| Formula | Symmetry | Case | Functional | Remark | Result |
|---|---|---|---|---|---|
| Pd$_{7}$In | Fm$\bar{3}$m, #225 | zinc at the indium position, 1 in 4 | optB88-vdW | - | density of states within about 0.4 eV of the Fermi level 1.195 states/eV per atom |
| AlB2P2As | C2 | (100) surface, 5.1 Å film | vdW-DF3-opt1 | doubtful: it includes the strain energy of another functional's geometry | surface energy 1.40 J/m2 |
| LiNbO3-type ZnSnO3 | R3c | - | v2-sregTM | - | hole mass (harmonic mean over directions) 2.244 m_e |
| RuNi$_{4}$ (001) | Immm, #71 | 6.2 Å film | r²SCAN | - | surface energy 2.42 J/m2 |